Simulation summary

The reaction acetone → acetone* (bound by its C and its O) on amorphous HfO₂ surface with an OH density of 6.7 nm⁻² (1.19 nm² of surface per supercell) was studied in ωB97M-V//r2SCAN+rVV10 (remark: not checked against measurements; one patch of a glass that a learned potential made), where its reaction energy (from the separated reactants to the adsorbed products) equals -0.68 eV.

Within optB88-vdW//r2SCAN+rVV10, the reaction [C6H5O3P]H* + MoCl5 → [C6H5O3P]MoCl4* + HCl at a full inhibitor layer of phenylphosphonic acid (bound by PhPO3H2 → PC6H6O3* + ½ H2; 4.5 per nm²), less one molecule per cell, on TiN(100) (clean surface) (1.78 nm² of surface per supercell) (remark: not checked against measurements) is found to have a reaction energy (from the separated reactants to the adsorbed products) of 0.20 eV and a reaction energy (from the separated reactants to the separated products) of 0.10 eV.

The reaction O-H* + Co(iPr-amd)2 → O-Co(iPr-amd)* + HiPr-amd (Co(iPr-amd)2 = bis(N,N'-diisopropylacetamidinato)cobalt) at a full inhibitor layer of (dimethylamino)trimethylsilane (bound by SiMe3(NMe2) + H* → SiC3H9* + C2H7N; 0.7 per nm²) on methyl-functionalized amorphous SiO₂ (model of SiOCH) with 2.8 Si-CH₃/nm² and 1.4 OH/nm² (1.45 nm² of surface per supercell) was studied in r2SCAN+rVV10 (remark: not checked against measurements; one patch of a glass that a learned potential made; the slab may have a lower form), where its reaction energy (from the separated reactants to the separated products) equals 0.39 eV.

The reaction Ru(dmpd)2 → Ru(dmpd)* + dmpd* (Ru(dmpd)2 = bis(2,4-dimethylpentadienyl)ruthenium) on bare copper(111) (1.48 nm² of surface per supercell) was studied in RPBE//r2SCAN+rVV10 (remark: not checked against measurements), where its reaction energy (from the separated reactants to the adsorbed products) equals 1.69 eV.

The reaction [C3H4F3S]* + HfCl4 → Cl* + [C3H4F3S]HfCl3 at a full inhibitor layer of CF3C2H4SH (bound by CF3C2H4SH → C3H4SF3* + ½ H2; 5.7 per nm²) on bare ruthenium(0001) (1.57 nm² of surface per supercell) was studied in optB88-vdW//r2SCAN+rVV10 (remark: not checked against measurements), where its reaction energy (from the separated reactants to the separated products) equals 0.95 eV.